Simulation summary

Q: What does rev-vdW-DF2 give for Ge2SbAlTe5 (space group #156) (at 1.5 GPa)?
A: The volumetric strain is -3.352 %.

Task: estimate the DFT (PBEsol) result for SiSn (space group P63mc) (at 8 GPa).
Answer: volumetric strain -9.712 %

Task: estimate the PBE+D3(BJ) result for AuSbAsCl (space group #156) (at 2 GPa).
Answer: volumetric strain -3.994 %

Task: estimate the DFT (PBEsol) result for Hf2Nb2TiC5 (space group I4mm) (at 6 GPa).
Answer: volumetric strain -2.031 %

Q: What does DFT (PBE) give for K2PbSnBr6 (space group #123) (at 1 GPa)?
A: The volumetric strain is -4.615 %.

Q: What does DFT (PBEsol) give for Ba2TiZrO6 (space group #123) (at 1.5 GPa)?
A: The volumetric strain is -0.862 %.

Q: What does PBE+D3(BJ) give for ordered GaSe0.5S0.5 (space group #160) (at 3 GPa)?
A: The volumetric strain is -7.059 %.

Q: What does DFT (r2SCAN) give for GeSnSTe (space group #123) (at 2 GPa)?
A: The volumetric strain is -3.454 %.

Q: What does DFT (PBEsol) give for Os (space group #194) (at 5 GPa)?
A: The volumetric strain is -1.095 %.

Q: What does DFT (PBEsol) give for SrAl2PbO6 (space group P4/mmm) (at 8 GPa)?
A: The volumetric strain is -4.411 %.

Task: estimate the DFT (PBEsol) result for Ag2Ge2O3 (space group #166) (at 6 GPa).
Answer: volumetric strain -5.819 %

Q: What does DFT (PBEsol) give for BaMn2SnO6 (space group #123) (at 6 GPa)?
A: The volumetric strain is -3.156 %.

Task: estimate the rev-vdW-DF2 result for ordered Ge0.5Sn0.5S (space group #99) (at 8 GPa).
Answer: volumetric strain -16.39 %

Task: estimate the DFT (PBE) result for YSc2Al2N5 (space group #160) (at 1.5 GPa).
Answer: volumetric strain -0.736 %

Task: estimate the DFT (PBE) result for MnWSb2 (space group #164) (at 3 GPa).
Answer: volumetric strain -5.497 %

Task: estimate the DFT (PBE) result for alpha-GeTe (space group R3m) (at 2 GPa).
Answer: volumetric strain -5.088 %